alpha-quartz SiO2 in P3221, F on O's site next to Mg on Si's site, charge 0, spin 1/2, about C1 symmetry, nucleus: F with 1 Si at 1.63 Å and 1 Mg at 1.95 Å, part of the defect, 2.98 Å from the atom with the most spin
functional: PBEsol on HSE06 geometries
remark: HSE06, which gave the structure, may spread the hole too far
∫(ρ↑ − ρ↓) dV over the atom's Voronoi cell: -0.001 electrons

P-doped silica glass (PSG, atomic P/Si = 1/8, Si<sub>32</sub>P<sub>4</sub>O<sub>74</sub> supercell), one NO molecule, at the bottleneck of one cell, ring of 12 Si, 1 P and 13 O atoms, centered 2.22 Å from the nearest atom of the unperturbed glass, shortest contact O–O 2.51 Å
functional: r2SCAN on r2SCAN+rVV10 geometries
remark: not checked against measurements; the glass is a bond-switching model; the search can miss sites where the gas takes an electron or reacts
E<sub>a</sub> for permeation (highest transition state on the easiest route through the glass vs. the free gas): 0.79 eV
diffusion activation energy E<sub>D</sub> (maximum along the most favourable pathway through the glass, measured from the most stable site): 0.92 eV

amorphous Ga<sub>2</sub>O<sub>3</sub> (a-Ga<sub>2</sub>O<sub>3</sub>), O atom (bonded to 3 Ga; 3.25 Å from the defect) at an O vacancy (charge +2; the missing O was bonded to 3 Ga; nearest metals Ga at 2.4 Å, Ga at 2.4 Å, Ga at 3.0 Å, Ga at 3.2 Å and Ga at 3.5 Å)
functional: HSE06 on r2SCAN geometries
remark: such values missed their lab check; a learned potential made the glass; includes a lasting rearrangement of the glass
oxygen-17 quadrupolar coupling C_Q: 5.71 MHz

coherently strained Ti on W(110)
functional: PBEsol
remark: the same calculation in r2SCAN+rVV10 missed its lab check on wetting
energy cost per film atom of growing monolayer 1 from strain-free bulk metal (negative when wetting is favoured): -0.71 eV
formation energy per atom of monolayer 2 relative to the unstrained bulk metal: 0.07 eV
formation energy per atom of monolayer 3 relative to the unstrained bulk metal: 0.06 eV
change in surface energy on adding the first monolayer, relative to the bulk metal: -1.62 J/m^2
cohesive energy per atom of the first monolayer on the substrate, including film–substrate bonding, vs. free atoms (positive = bound): 6.54 eV
energy of the substrate-capped first monolayer relative to the uncapped overlayer, per film atom: 0.43 eV

dangling bond of N3≡Si• type near the Si<sub>3</sub>N<sub>4</sub> interface with both polar faces of GaN, 5.1 Å into the amorphous Si3N4 from interface 2, the N face, (000-1), of GaN against Si3N4, total charge 0, reaction: Si-H → bare Si + H on a nearby anion
functional: RPBE
remark: one path at one site in one model; not checked against measurements
E<sub>a</sub>,fwd: 1.84 eV
reverse activation energy: 0.61 eV
ΔE = E<sub>final</sub> − E<sub>initial</sub>: 1.23 eV

SiHCl<sub>3</sub>/Si(111):H, with each top-layer Si bonded to a single H, adsorbed as the whole molecule, 0.87 per square nanometre
functional: rev-vdW-DF2//r2SCAN+rVV10
remark: not checked against measurements
E<sub>ads</sub> (negative for stable adsorption): -0.27 eV

interstitial F in amorphous Ga-Zn oxide (Ga:Zn = 1:5), mean over sites, Fermi level at the conduction band minimum, against ½F2
functional: HSE06
remark: a learned potential made the glass; not checked against measurements
energy required to form the defect in charge state -1: -3.47 eV

one Cu atom on free-standing monolayer 1H-WS2 with one W vacancy, at the transition state for passing through
functional: r2SCAN+rVV10
vertical distance from the sheet midplane: 0.00 Å
Bader charge of Cu: 0.62 e
Hirshfeld moment on Cu: 0.07 Bohr magnetons
net spin magnetization: 1 Bohr magnetons
minimum Cu–S distance: 2.32 Å
minimum Cu–W distance: 2.96 Å

fully oxygen-covered TiN(111), with the O adatoms extending the N sublattice and a third of them carrying H, surface O atom (bonded to 3 Ti; accepting an H bond from N; 0.1 Å below the adsorbate-free surface's top heavy atom) beside reacted trimethyl(pyrrolidino)silane (turned into C7H18NSi (with H from the slab, with no bond to the surface)), surface coverage 1.08 nm⁻²
functional: PBEsol ΔSCF on r2SCAN+rVV10 geometries
remark: its lab check passed, but had no case like this; an idealized termination; other products may be lower; the hole is probably overscreened in this small cell
O 1s BE (vs. E<sub>F</sub>, one-point calibration to experiment): 530.53 eV

pristine Cu(111), reaction Ru(EtCp)2 → C14H17Ru* + H* (by C-H scission; Ru(EtCp)2 = bis(ethylcyclopentadienyl)ruthenium) at a full inhibitor layer of diethyl sulfide (bound by Et2S → C4H9S* + ½ H2; 2.7 per nm²), 1.48 nm² slab cell, gas phase at 10 Pa
functional: transition-state theory on rev-vdW-DF2//r2SCAN+rVV10
remark: not checked against measurements; an unconfirmed saddle; assumes that the H is carried off; the inhibitors move aside, over an unknown barrier; with estimated vibrations
common logarithm of the net per-site reaction rate in s⁻¹ at 150 °C, competition from other reactions ignored: -13.6
common logarithm of the net per-site reaction rate in s⁻¹ at 250 °C, competition from other reactions ignored: -11.1
common logarithm of the net per-site reaction rate in s⁻¹ at 350 °C, competition from other reactions ignored: -9.4

gaseous MoF4Cl⁻, triplet, anion of: chlorotetrafluoromolybdenum
functional: PBE0-D3(BJ)//ωB97X-D3(BJ)
remark: the singlet is spin-contaminated, so the true gap is probably about twice this
electronic energy of the singlet state with respect to the triplet state: 0.39 eV

ferroelectric orthorhombic zirconium oxide, point defect Ni<sub>i</sub>
functional: r2SCAN with HSE06 band edges
remark: a lower state may be missing; less sure for a partly filled d or f shell; the host's gap may be too narrow
(+/0) CTL above the VBM: 3.79 eV
(+/0) CTL below the CBM: 1.70 eV
(0/2-) CTL above the VBM: 4.60 eV
(0/2-) CTL below the CBM: 0.90 eV

interstitial H in amorphous Ga-Zn oxide (Ga:Zn = 1:1), 162-atom sample no. 6
functional: HSE06 (relaxed in HSE06) + transition-state theory with r2SCAN prefactors
remark: a learned potential made the glass; the activation energy is too high, to judge by measurements
base-10 logarithm of the defect diffusivity in cm²/s at 100 °C, Fermi energy at the conduction band edge, with trapping at charge -1: -17.9
base-10 logarithm of the defect diffusivity in cm²/s at 200 °C, Fermi energy at the conduction band edge, with trapping at charge -1: -14.5
base-10 logarithm of the defect diffusivity in cm²/s at 300 °C, Fermi energy at the conduction band edge, with trapping at charge -1: -12.3
base-10 logarithm of the defect diffusivity in cm²/s at 400 °C, Fermi energy at the conduction band edge, with trapping at charge -1: -10.8

molybdenum mononitride (MoN) in Pnma, orthorhombic, point defect Ni<sub>Mo</sub>, Δμ<sub>i</sub> ≤ 0 and vacancy E<sub>f</sub> ≥ 0 as the only bounds on the rich limits, no limits from other compounds
functional: RPBE on r2SCAN geometries
remark: not checked against measurements; the perfect host can distort, which makes this less sure
solution energy of Ni under Mo-rich conditions, relative to bulk Ni: 1.71 eV
solution energy of Ni under N-rich conditions, relative to bulk Ni: 1.27 eV

Ag at the Σ13 (431)[-111] symmetric tilt grain boundary in bcc Mo, 1.01 nm² per solute atom
functional: RPBE
remark: only its sign in r2SCAN was checked against measurements
solute-induced change in the work of separation per solute atom in the Rice-Wang model, lowest-energy site on either fracture surface (negative = embrittling): -1.66 eV

Cd-doped m-ZrO<sub>2</sub> (P21/c), 9.38 cat% Cd, with 4.69% compensating O vacancies, σ = 0, single SQS configuration, Zr<sub>29</sub>Cd<sub>3</sub>O<sub>61</sub>
functional: HSE06 on r2SCAN+rVV10 geometries
remark: not checked against measurements
calculated bandgap energy (counting any defect levels): 4.6 eV

Si dangling bond (backed by three O) with added Cl near the interface of SiO2 on Si(110), at a depth of 4.3 Å in amorphous SiO<sub>2</sub> from interface 2
functional: HSE06
remark: one site in one model; the site was built around H, so may be tight; a lower structure may be missing; not checked against measurements
E(products) − E(reactants) for passivation by atom exchange with molecular Cl<sub>2</sub>, with ε<sub>F</sub> at silicon midgap: -3.08 eV
passivation energy with HCl, releasing 1/2 H<sub>2</sub> (negative if exothermic, Fermi level at Si midgap): -2.10 eV

individual Ru atom on the (211) surface of W
functional: r2SCAN+rVV10
remark: this method missed its lab check on metal adatoms; the program warned about an electronic state; the slab's magnetism may be an artefact
atomic adsorption energy with respect to the isolated atom (negative means binding): -6.674 eV

GaN with dual cation substitution by Zn (25%) and Ti (25%) in the layered-hexagonal (h-BN-type) phase, layers held planar, σ = 0, single SQS configuration, Ga<sub>24</sub>Zn<sub>12</sub>Ti<sub>12</sub>N<sub>48</sub>
functional: r2SCAN+rVV10
cell volume normalized per cation site: 22.38 Å3
c/a: 1.349

reaction Ru(cymene)(tmm)* → Ru(cyclo[C(C(CH3)2)CHCHC(CH3)CHCH])(tmm)* + H* on Ru(0001) precovered with 5.0 H per nm², 1.59 nm² cell, cymene: p-cymene, tmm: trimethylenemethane
functional: RPBE//rev-vdW-DF2
remark: the search may have missed a lower arrangement of the layer; any barrier to entering the layer is left out
apparent activation energy relative to the gas-phase reactant: 1.57 eV

surface reaction SiH<sub>2</sub>N(C(CH<sub>3</sub>)(NCH<sub>3</sub>))(CH<sub>3</sub>)(ads) → Me-amd(ads) + SiH<sub>2</sub>(ads) on RuSi(110) (CsCl structure type, Ru/Si termination), Me-amd: N,N'-dimethylacetamidinate
functional: rev-vdW-DF2
remark: not checked against measurements
reaction energy with each species adsorbed separately: 0.30 eV

wurtzite GaN in P63mc, Al on Ga's site, neutral, 1e20 defects/cm³, 300 K, relaxation-time approximation
functional: HSE06 (partly with r2SCAN force constants) + T-matrix and Boltzmann transport
remark: the same calculation in r2SCAN missed its lab check
phonon frequency at 50% thermal conductivity accumulation: 2.5 THz
phonon mean-free-path threshold below which 50% of heat conduction occurs: 730 nm

pristine RuAl(110), surface Ru atom (bonded to 6 Al and 4 Ru, and to Cl of the adsorbate; 0.1 Å above the adsorbate-free surface's top heavy atom; one of 2 alike) beside reacted AlMeCl2 (split into CH3AlCl (on Ru) and Cl (on Al and Ru)), surface coverage 1.00 nm⁻²
functional: RPBE ΔSCF on r2SCAN+rVV10 geometries
remark: its lab check passed, but had no case like this; other products may be lower
ruthenium 3d5/2 core-electron binding energy shift (ΔCEBE) from the same level in the substrate: -0.05 eV

gaseous Ru(dmae)⁺, triplet, cation of: (2-dimethylaminoethoxo)ruthenium
functional: ωB97X-D3(BJ)
ZPE correction: 4.004 eV